{"compound": "(110)-oriented Sc4Ru3Si surface", "space_group": "P4/mmm, #123", "system": "film thickness 11.4 Å", "method": "optB88-vdW", "work function φ [eV]": 4.40}
{"compound": "Pd14AuBi", "space_group": "P4/mmm, #123", "system": "neutral palladium vacancy (site 5 of 5), relative to the pure elements, supercell of 32 atoms", "method": "N12", "remark": "doubtful: it includes the strain energy of another functional's geometry", "formation energy [eV]": 1.40}
{"compound": "Cd2Hg3Zn2Te7", "space_group": "P1, #1", "method": "HSE06", "theoretical largest E_g near the Fermi energy [eV]": 0.891, "theoretical ε(lowest unoccupied) − ε(highest occupied) [eV]": 0.891}
{"compound": "ZrMo4", "system": "film with its surfaces parallel to the (100) planes, around 7 Å thick, {210} surface in the parent cubic setting, substitutional Cr on the outermost Mo sites", "method": "HSE12s+SOC", "theoretical band gap [eV]": 0.00}
{"compound": "ordered MoSe0.5Te1.5", "space_group": "P2/m, #10", "system": "arsenic replacing selenium, site fraction 1/4", "method": "HSE06", "theoretical largest E_g near the Fermi energy [eV]": 0.352, "theoretical ε(lowest unoccupied) − ε(highest occupied) [eV]": 0.000}
{"compound": "Ru7B3", "space_group": "P6_3mc, #186", "system": "nitrogen replacing boron, site fraction 1/12", "method": "r2SCAN", "substitution energy E_sub [eV]": 2.28}
{"compound": "Y6ZnTe3S2", "space_group": "C2/m, #12", "system": "selenium replacing sulfur, site fraction 1/6", "method": "r2SCAN", "average DOS within approximately ±0.4 eV of the Fermi level [states/eV per atom]": 0.389}
{"compound": "Cu2InAlO4", "space_group": "P2/m, #10", "method": "r2SCAN", "cell parameter a [angstrom]": 5.405, "cell parameter along the b axis [angstrom]": 3.059, "c-axis length [angstrom]": 5.989}
{"compound": "ScBr2I", "space_group": "C2/m, #12", "system": "zirconium replacing scandium, site fraction 1/8", "method": "HSE06+D3(BJ)", "substitution energy E_sub [eV]": 1.91}
{"compound": "SnSi2GeSe8", "space_group": "C2, #5", "method": "HSE06", "E_f [eV/atom]": -0.43}
{"compound": "Hf3TiS2Se6", "space_group": "C2/m, #12", "system": "neutral selenium-on-sulfur antisite, 36-site supercell", "method": "B1WC", "theoretical largest E_g near the Fermi energy [eV]": 0.846, "theoretical ε(lowest unoccupied) − ε(highest occupied) [eV]": 0.846}
{"compound": "V4Ni5", "space_group": "I4/mmm, #139", "system": "zinc replacing nickel (next to 8 Ni and 4 V), site fraction 1/15", "method": "HSE06", "substitution energy E_sub [eV]": -0.11}
{"compound": "Zr2Sn", "space_group": "P4/nmm, #129", "method": "PBEsol", "average DOS within approximately ±0.4 eV of the Fermi level [states/eV per atom]": 0.787}
{"compound": "(11-20)-oriented SrGe2 surface", "space_group": "R-3m, #166", "system": "film thickness 8.2 Å", "method": "LDA", "ionization energy [eV]": 3.48}
{"compound": "portlandite CaH2O2", "system": "neutral oxygen vacancy, 45-site supercell", "method": "optB88-vdW", "theoretical largest E_g near the Fermi energy [eV]": 4.319, "theoretical ε(lowest unoccupied) − ε(highest occupied) [eV]": 4.319}
{"compound": "NbSnPb", "space_group": "Cc, #9", "method": "PET-MAD-S 1.6 (machine-learned potential)", "volume [Å³ per atom]": 23.4}